First-principles data

compound & system & theory & Ga 4s share of the extra electron's orbital in the fragmented anion [%] & Cl 3p share of the extra electron's orbital in the fragmented anion [%] & Ga 4p share of the extra electron's orbital in the fragmented anion [%] & share of the extra electron's orbital in the fragmented anion that lies outside the free atoms' occupied shells [%] & root-mean-square radius of the extra electron's orbital in the fragmented anion [Å] \\
\hline
gaseous GaCl3(NH3) & name: amminetrichlorogallium & ωB97M-V//ωB97X-D3(BJ) & 36 & 34 & 22 & 6 & 2.0 \\